Computed values

When NaLiSc2S4 (space group P3m1) is calculated with MS2, the theoretical minimum direct band gap is 2.745 eV. We ran r2SCAN on Ge4SSeTe2 (space group Cmmm, No. 65) and found that its formation enthalpy is 0.0 eV/atom. When TlGeSbBr6 (space group P312) is calculated with rSCAN, the volume is 36 A^3/atom. We ran r2SCAN on Ir3Fe (space group Pm-3m, No. 221) (remark: not the ground state; doubtful) and found that its volume is 13 A^3/atom. When Zn4PbSe5 (space group I4/mmm, No. 139) is calculated with r2SCAN, the formation enthalpy is -0.5 eV/atom. We ran N12 on CdPt2Fe (space group P4/mmm, No. 123) and found that its DOS near E_F (about ±0.2 eV) is 0.626 states/eV per atom, its Fermi velocity averaged over the Fermi surface is 4.578 10⁵ m/s, its spin polarisation in the vicinity of the Fermi level is -52.88 %, its maximum local spin moment is 2.854 Bohr magnetons, its E_MAE (easy axis > 0) is -0.423 meV/atom and its magneto-crystalline anisotropy energy (MAE) per volume (positive values favour an easy axis) is -4.476 MJ/m³. We ran r2SCAN on Pb7Se3Te4 (space group R-3m, No. 166) (under uniaxial strain of -0.8% in the [0001] direction) (remark: doubtful) and found that its hole effective mass (harmonic mean over directions) is 0.131 m₀. We ran PBEsol on Cs2SiH6 (space group Fm-3m, No. 225) (+2% strain along the [001] axis, no transverse cell relaxation) (remark: doubtful) and found that its hole effective mass (harmonic mean over directions) is 1.657 m₀. We ran PBEsol on PbSc2Sb (space group Cmcm, No. 63) and found that its θ_D from elastic constants is 243.2 K. We ran PBEsol on SrKCO3F (space group P-6m2, No. 187) (biaxial ε_∥ = -3%, (0001) plane) (remark: without LO-TO splitting) and found that its top zone-centre optical mode is 1452 1/cm. When MoNbS4 (space group R3m, No. 160) (shear strain of +4.5% between the [11-20] and [1-100] directions) is calculated with r2SCAN+D3(BJ), the mean NN distance is 2.419 Å, the shortest Mo–X distance (X in the first shell) is 2.398 Å and the distance from molybdenum to the furthest atom in its first coordination sphere is 2.439 Å. We ran rev-vdW-DF2 on Sn2ZrHfS4Se4 (space group C2/m, No. 12) and found that its avg. NN distance at the Sn site (6 neighbors) is 2.605 Å. When CH4 (space group I-43m, No. 217) is calculated with r2SCAN+D3(BJ), the median optical transition energy is 12.92 eV. When Cd2Mg2RbKCs2Sb4 (space group Fmm2, No. 42) (under uniaxial strain of +2.4% in the [100] direction) is calculated with HSE06, the theoretical E_g is 0.7 eV. We ran HSE06 on Au4W (space group R-3m, No. 166) and found that its theoretical E_g is 0.0 eV. We ran HSE12s on PtSnWS6 (space group P3m1, No. 156) (fixed VSnPtS6 cell) and found that its theoretical E_g is 0.0 eV. We ran PBEsol on SrTa2O6 (space group P-31m) (+2.4% biaxial strain in the (10-10) plane) (remark: doubtful) and found that its electron effective mass m* is 1.42 m₀. When CI3F3Ge (space group C2/m, No. 12) is calculated with r2SCAN+D3(BJ), the formation enthalpy is -1.1 eV/atom. We ran r2SCAN on Zn2IrSc3 (space group I4/mmm, No. 139) (I4/mmm-ordered, unlike-pair fraction 67%) and found that its volume is 18 A^3/atom. When Na2SrSiTe4 (space group I222, No. 23) is calculated with WC, the volume is 33 A^3/atom. When Mo3Mg2O8 (space group C2/m, No. 12) is calculated with HSE06 (remark: doubtful), the theoretical E_g is 0.4 eV. We ran LDA on Mo2WTaC4 (space group P3m1, No. 156) and found that its DOS near E_F (about ±0.2 eV) is 0.330 states/eV per atom. When AgLiNi4Zr4 (space group P4/m, No. 83) is calculated with r2SCAN, the a-axis length is 7.183 Å, the c is 3.214 Å, the density is 7.155 g/cm3 and the mean NN distance is 2.659 Å. We ran rMS-RPBEl on Mg4Hf4Cu3AgCd4 (space group P-43m) and found that its theoretical E_g is 0.0 eV.